Calculated properties

formula, symmetry, method, remark, result
monolayer WSe2 on HfSiS, -, r2SCAN+rVV10 with HSE06 band edges, "this method failed a lab check: a barrier's change between two contacts, against spectra", electron barrier 1.24 eV; hole barrier 0.509 eV
Zr(0001)/LaFeO3(110) stack, -, r2SCAN+rVV10 with HSE06 band edges, this method failed a lab check: a barrier's change between two metals on one substrate, electron barrier 1.01 eV; hole barrier 2.65 eV
MnNi7 intermetallic, Fm-3m, r2SCAN, -, density 8.92 g/cm³; energy above competing phases 17 meV/atom; cohesive energy 4.56 eV/atom; states at Fermi level 0.92 per eV per atom
Ta2NbTe6 (tantalum niobium telluride), C2/m, r2SCAN+rVV10, -, work of adhesion to MgO(001) by r2SCAN+rVV10 0.34 J/m²; energy of the interface with MgO(001) by r2SCAN+rVV10 1.15 J/m²
InP/In0.4375Ga0.5625P0.5Sb0.5 on InP(001), -, HSE06 with spin–orbit coupling, -, electron barrier from the first layer into the second 0.247 eV; hole barrier from the first layer into the second -0.754 eV; theoretical first layer's gap 1.38 eV; theoretical second layer's gap 0.878 eV
1L-BN/1L-phosphorene, -, r2SCAN+rVV10, -, binding energy 16.9 meV/Å²; spacing 3.53 Å; interface dipole -0.203 eV
"TiRu(100) on top of tetragonal ZrO2(001), lattice match 4", -, r2SCAN+rVV10, -, shortest distance across 1.90 Å; interface dipole -0.600 eV
Ge(110) covered by In2Se3(10-10), -, r2SCAN+rVV10 with HSE06 band edges, -, valence offset (film less substrate) -1.67 eV; conduction offset (film less substrate) -0.479 eV